DFT results

| formula | system | method | remark | rise in G at 25 °C evaluated between the same two points as the ωB97M-V barrier [kJ mol⁻¹] |
|---|---|---|---|---|
| acid hydrolysis of the Si–N bond in the silicon nitride cluster model Si(NHSiH₃)(OH)₂-NHSiH₃ by H₃O⁺ in aqueous solution | 3 further explicit waters, etchant at 1 mol/L, associative path | B3LYP-D4/C-PCM | this method missed its lab check; ωB97M-V's Si-N barriers are far below those from measured etch rates | 58.6 |
| acid hydrolysis of the Ge–O bond in the GeO₂ cluster model Ge(OH)₂F-OGe(OH)₃ by aqueous H₃O⁺ | 3 further explicit waters, etchant at 1 mol/L, associative path | B3LYP-D4/C-PCM | this method missed its lab check; probably too high, as the hydronium must stay beside the bond | 35.8 |
| HF-mediated B–O bond cleavage of [BF(OH)₂-OH]⁻ in water | 3 further explicit waters, etchant at 1 mol/L, dissociative path | B3LYP-D4/C-PCM | this method missed its lab check | 35.7 |
| aqueous cleavage of the Si-F bond of Si(SiH3)3-F (a cluster model of silicon after a halogen's etch) by water (helped by NH4⁺) | 3 further explicit waters, etchant at 1 mol/L, direct path with no adduct | B3LYP-D4/C-PCM | this method missed its lab check | 89.5 |
| the aqueous cleavage of the Si-C bond of Si(NH2)3-CH2SiH3 (a cluster model of SiCN) by acid hydrolysis with H3O⁺ | 3 further explicit waters, etchant at 1 mol/L, associative path | B3LYP-D4/C-PCM | this method missed its lab check; probably overstates the barrier, as another protonated group would leave first | 141.0 |
| Si-O bond breaking by H₃PO₄(aq) plus H₃O⁺(aq) in SiO₂ modeled as a Si(OSiH₃)(OH)₂-OSiH₃ cluster | 3 further explicit waters, etchant at 1 mol/L, its parts already together, associative path | B3LYP-D4/C-PCM | this method missed its lab check | 60.3 |
| the aqueous oxidation of the Si-H bond of Si(SiH3)(CH3)(OH)-H (a cluster model of silicon with carbon) by HO2⁻ | 3 further explicit waters, etchant at 1 mol/L, multistep oxidation | B3LYP-D4/C-PCM | this method missed its lab check | 66.0 |
| Si-O bond-breaking step in wet etching of low-k SiCOH (modeled by the Si(CH₃)(OH)₂-OH cluster) by HF in water | 3 further explicit waters, etchant at 1 mol/L, associative path | B3LYP-D4/C-PCM | this method missed its lab check | 76.1 |
| the aqueous cleavage of the Zr-O bond of Zr(OH)3-OZr(OH)3 (a cluster model of ZrO2) by two HF | 3 further explicit waters, etchant at 1 mol/L, its parts already together, a path on which the metal first binds the new group | B3LYP-D4/C-PCM | this method missed its lab check; the metal has fewer neighbors than in many solids, so may react far more easily than its film; the metal may hold too few waters; ωB97M-V's barriers on metals are below measured ones; forms with a further bridge, which can be much lower, were left out | 53.3 |
| H₃PO₄-mediated Si–N bond breaking with H₃O⁺ participation in the Si(NH₂)₂(OH)-NHSiH₃ cluster model of SiN_x in aqueous media | 3 further explicit waters, etchant at 1 mol/L, its parts already together, associative path | B3LYP-D4/C-PCM | this method missed its lab check; probably overstates the barrier, as another protonated group would leave first; ωB97M-V's Si-N barriers are far below those from measured etch rates | 32.3 |
| Si(OSiH₃)₃-Cl + HF₂⁻ (aqueous Si–Cl cleavage, cluster model of residual Cl in SiO₂) | 3 further explicit waters, etchant at 1 mol/L, associative path | B3LYP-D4/C-PCM | this method missed its lab check | 57.3 |
| the aqueous cleavage of the Ga-N bond of [Ga(OH)3-NH2]⁻ (a cluster model of GaN in an alkali) by HF with H3O⁺ | 3 further explicit waters, etchant at 1 mol/L, its parts already together, a path on which the metal first binds the new group | B3LYP-D4/C-PCM | this method missed its lab check; the metal has fewer neighbors than in many solids, so may react far more easily than its film; the metal may hold too few waters; ωB97M-V's barriers on metals are below measured ones | 40.5 |
| the aqueous cleavage of the Si-H bond of Si(OSiH3)(SiH3)2-H (a cluster model of silicon's native oxide) by HF | 3 further explicit waters, etchant at 1 mol/L, associative path | B3LYP-D4/C-PCM | this method missed its lab check | 86.1 |
| the aqueous cleavage of the Ge-Si bond of GeHF2-SiH3 (a cluster model of SiGe) by HF2⁻ | 3 further explicit waters, etchant at 1 mol/L, associative path | B3LYP-D4/C-PCM | this method missed its lab check; B3LYP-D4 and ωB97M-V disagree, so the saddle may be misplaced; ωB97M-V's barriers for Ge and SiGe are far above those from measured etch rates | 179.3 |
| aqueous oxidation of the Si-Si bond of Si(SiH3)(CH3)(OH)-SiH3 (a cluster model of silicon with carbon) by peracetic acid | 3 further explicit waters, etchant at 1 mol/L, multistep oxidation | B3LYP-D4/C-PCM | this method missed its lab check | 100.1 |
| the aqueous cleavage of the Ga-As bond of Ga(OH)2(H2O)-AsH2 (a cluster model of GaAs) by water | 6 further explicit waters, in pure water, hydrolysis | B3LYP-D4/C-PCM | this method missed its lab check; the metal has fewer neighbors than in many solids, so may react far more easily than its film; the metal may hold too few waters; ωB97M-V's barriers on metals are below measured ones | 71.3 |
| oxidation of the Si–Si bond in the silicon cluster model Si(SiH₃)₂(OH)-SiH₃ by HO₂⁻ in aqueous solution | 6 further explicit waters, etchant at 1 mol/L, multistep oxidation | B3LYP-D4/C-PCM | this method missed its lab check | 52.1 |
| the aqueous cleavage of the Ge-O bond of GeCl2(OH)-OGeH3 (a cluster model of GeO2) by H2O2 (keeping its O-O bond) | 3 further explicit waters, etchant at 1 mol/L, associative path | B3LYP-D4/C-PCM | this method missed its lab check | 55.1 |
| aqueous Si–N hydrolysis assisted by H₃PO₄ at the SiF-NH corner site of a Si₄(NH)₆ cage cluster model of silicon nitride with the remaining corners capped by H | 3 further explicit waters, etchant at 1 mol/L, associative path | B3LYP-D4/C-PCM | this method missed its lab check; ωB97M-V's Si-N barriers are far below those from measured etch rates | -1.8 |
| aqueous oxidation of the Si-Si bond of SiH-Si at a corner of a ten-atom cage cut from silicon and capped with H, as on a (111) face (a cluster model of silicon) by H2O2 | 3 further explicit waters, etchant at 1 mol/L, one-step oxidation | B3LYP-D4/C-PCM | this method missed its lab check | 131.8 |
| aqueous oxidation of the Si-H bond of Si-H on the dimer of a nine-atom cage cut from Si(100) and capped with H (a cluster model of silicon) by H2O2 | 3 further explicit waters, etchant at 1 mol/L, multistep oxidation | B3LYP-D4/C-PCM | this method missed its lab check | 134.0 |
| the aqueous oxidation of the Ge-Ge bond of GeH2F-GeH3 (a cluster model of germanium) by peracetic acid | 3 further explicit waters, etchant at 1 mol/L, multistep oxidation | B3LYP-D4/C-PCM | this method missed its lab check; ωB97M-V's barriers for Ge and SiGe are far above those from measured etch rates | 99.6 |
| Si-Si oxidation in Si(SiH₃)₂(OH)-SiH₃ (Si cluster model) by aqueous H₂O₂ + NH₃ | 3 further explicit waters, etchant at 1 mol/L, its parts already together, multistep oxidation | B3LYP-D4/C-PCM | this method missed its lab check | 61.2 |
| aqueous cleavage of the Ge-O bond of GeH3-OH by H2O2 (keeping its O-O bond) | 3 further explicit waters, etchant at 1 mol/L, associative path | B3LYP-D4/C-PCM | this method missed its lab check | 85.2 |
| the aqueous cleavage of the Si-Si bond of SiH2(OH)-Si(OH)3 (a cluster model of silicon) by OH⁻ | 3 further explicit waters, etchant at 1 mol/L, associative path | B3LYP-D4/C-PCM | this method missed its lab check | 74.6 |
| the aqueous cleavage of the Si-O bond of Si(OH)3-OGe(OH)3 (a cluster model of SiGe's oxide) by OH⁻ | 3 further explicit waters, etchant at 1 mol/L, associative path | B3LYP-D4/C-PCM | this method missed its lab check | 67.8 |
| aqueous cleavage of the Si-O bond of Si(CH3)3-OSi(OH)3 (a cluster model of a silylated oxide or low-k film) by H3PO4 with H3O⁺ | 3 further explicit waters, etchant at 1 mol/L, its parts already together, direct path with no adduct | B3LYP-D4/C-PCM | this method missed its lab check | 99.5 |
| acid hydrolysis of the Si–O bond in the SiO₂ cluster model Si(OSiH₃)₃-OSiH₃ by aqueous H₃O⁺ | 3 further explicit waters, etchant at 1 mol/L, associative path | B3LYP-D4/C-PCM | this method missed its lab check; the vibrations don't confirm a saddle; probably too high, as the hydronium must stay beside the bond | 105.1 |
| cleavage of the Ge–Ge bond in the Ge cluster model GeF₃-GeH₃ by aqueous HF₂⁻ | 3 further explicit waters, etchant at 1 mol/L, associative path | B3LYP-D4/C-PCM | this method missed its lab check; B3LYP-D4 and ωB97M-V disagree, so the saddle may be misplaced; ωB97M-V's barriers for Ge and SiGe are far above those from measured etch rates | 163.7 |
| splitting of the Si–Si bond of the SiGe model cluster SiH₂(OH)-Si(SiH₃)₂GeH₃ in water with OH⁻ as the etching species | 3 further explicit waters, etchant at 1 mol/L, associative path | B3LYP-D4/C-PCM | this method missed its lab check | 65.1 |
| the aqueous oxidation of the Si-Si bond of SiH2(OH)-SiH2SiH3 (a cluster model of silicon) by peracetic acid | 3 further explicit waters, etchant at 1 mol/L, multistep oxidation | B3LYP-D4/C-PCM | this method missed its lab check | 75.8 |
| acid hydrolysis of the Si–N bond in the silicon nitride cluster model Si(NH₂)(OH)₂-NHSiH₃ by H₃O⁺ in aqueous solution | 3 further explicit waters, etchant at 1 mol/L, associative path | B3LYP-D4/C-PCM | this method missed its lab check; ωB97M-V's Si-N barriers are far below those from measured etch rates | 37.9 |